Within r2SCAN+rVV10, monoclinic MnN₂Se₂ (C2/m) (remark: metallic, and in good metals electrons carry most of the heat) is found to have a ratio of bulk to shear moduli (K/G) of 1.53, a longitudinal wave speed cL of 2.87 km s⁻¹, a vt of 1.70 km s⁻¹, an average elastic wave velocity vm of 1.88 km s⁻¹, a Debye temperature TD of 203 K and a lower limit of lattice thermal conductivity of 0.46 W m-1 K-1.
triclinic yttrium zirconium oxide (YZr₉O₂₀) (P1) was studied in r²SCAN, where its ratio of bulk to shear moduli (K/G) equals 2.70, its longitudinal wave speed cL equals 6.49 km s⁻¹, its vt equals 3.23 km s⁻¹, its average elastic wave velocity vm equals 3.63 km s⁻¹, its Debye temperature TD equals 478 K and its lower limit of lattice thermal conductivity equals 1.4 W m-1 K-1.
orthorhombic Sr-Pt-Ga compound Sr₄Pt₃Ga (Pmm2) was studied in r²SCAN (remark: metallic, and in good metals electrons carry most of the heat), where its ratio of bulk to shear moduli (K/G) equals 2.20, its longitudinal wave speed cL equals 3.16 km s⁻¹, its vt equals 1.68 km s⁻¹, its average elastic wave velocity vm equals 1.88 km s⁻¹, its Debye temperature TD equals 185 K and its lower limit of lattice thermal conductivity equals 0.40 W m-1 K-1.
rhombohedral Hg₂TeSe (R3m) was studied in r2SCAN+rVV10 (remark: metallic, and in good metals electrons carry most of the heat), where its ratio of bulk to shear moduli (K/G) equals 3.89, its longitudinal wave speed cL equals 2.83 km s⁻¹, its vt equals 1.24 km s⁻¹, its average elastic wave velocity vm equals 1.40 km s⁻¹, its Debye temperature TD equals 131 K and its lower limit of lattice thermal conductivity equals 0.29 W m-1 K-1.